triclinic FeNi7Pt4 (space group P-1) by MACE-MPA-0 (machine-learned potential) → lowest zone-center optical phonon frequency (negative if imaginary) 85.56 cm^-1
tetragonal AlAu4Ti3 (space group I4/mmm) by PET-OMat-S (machine-learned potential) → lowest zone-center optical phonon frequency (negative if imaginary) 52.45 cm^-1
RhAuGa3 (space group C2/m) by DFT-PBEsol → lowest zone-center optical phonon frequency (negative if imaginary) 24.68 cm^-1
tetragonal Cd2PoS (space group I-42d) by PET-MAD-S 1.6 (machine-learned potential) → lowest zone-center optical phonon frequency (negative if imaginary) 32.37 cm^-1
trigonal CsF6LiTi (space group P312) by PET-MAD-S 1.6 (machine-learned potential) → lowest zone-center optical phonon frequency (negative if imaginary) 49.86 cm^-1
monoclinic GeLa6Se5 (space group C2/m) by PET-OMAD-S (machine-learned potential) → lowest zone-center optical phonon frequency (negative if imaginary) 62.86 cm^-1
ZrV3C4 (space group R-3m) by DFT-PBEsol → lowest zone-center optical phonon frequency (negative if imaginary) 152.3 cm^-1
orthorhombic AlSr6Zn5 (space group Cmmm) by DFT-PBEsol → lowest zone-center optical phonon frequency (negative if imaginary) 42.84 cm^-1
tetragonal AgCu3 (space group P4/nmm) by EAM (force field) → lowest zone-center optical phonon frequency (negative if imaginary) 59.78 cm^-1
Hf2Zr2Nb3N7 (space group C2/m) by DFT-PBEsol → lowest zone-center optical phonon frequency (negative if imaginary) -136.1 cm^-1
tetragonal Rh2ScSi2 (space group I4/mmm) by PET-OMAD-S (machine-learned potential) → lowest zone-center optical phonon frequency (negative if imaginary) 152.1 cm^-1
tetragonal BaBiLi (space group P4/nmm) by DFT-PBEsol → lowest zone-center optical phonon frequency (negative if imaginary) 51.38 cm^-1
rhombohedral AgAu2GaSc4 (space group R-3m) by DFT-PBEsol → lowest zone-center optical phonon frequency (negative if imaginary) 46.44 cm^-1
rhombohedral P2SbSn4 (space group R-3m) by DFT-PBEsol → lowest zone-center optical phonon frequency (negative if imaginary) 57.05 cm^-1
tetragonal PdTa5 (space group P4/mmm) by PET-OMAD-S (machine-learned potential) → lowest zone-center optical phonon frequency (negative if imaginary) 69.08 cm^-1
orthorhombic Rh3V2 (space group Immm) by PET-MAD-S 1.6 (machine-learned potential) → lowest zone-center optical phonon frequency (negative if imaginary) 76.72 cm^-1
NbMo4 (space group I4/m) by DFT-PBEsol → lowest zone-center optical phonon frequency (negative if imaginary) 170.6 cm^-1
hexagonal Au2Sn3 (space group P6_3/mmc) by PET-MAD-S 1.6 (machine-learned potential) → lowest zone-center optical phonon frequency (negative if imaginary) 23.47 cm^-1
monoclinic AgCoLa2 (space group P2_1/m) by DFT-PBEsol → lowest zone-center optical phonon frequency (negative if imaginary) 48.14 cm^-1
CaYRh2 (space group P4/mmm) by DFT-PBEsol → lowest zone-center optical phonon frequency (negative if imaginary) 113.3 cm^-1
orthorhombic Ag2GeS4Sr (space group Pmn2_1) by SevenNet-l3i5 (machine-learned potential) → lowest zone-center optical phonon frequency (negative if imaginary) 26.77 cm^-1
rhombohedral C2Y3 (space group R-3m) by DFT-PBEsol → lowest zone-center optical phonon frequency (negative if imaginary) 62.48 cm^-1
rhombohedral AsCdGaS (space group R3m) by DFT-PBEsol → lowest zone-center optical phonon frequency (negative if imaginary) 49.72 cm^-1
tetragonal HfMnRhTi (space group P4mm) by PET-OMat-S (machine-learned potential) → lowest zone-center optical phonon frequency (negative if imaginary) 109.9 cm^-1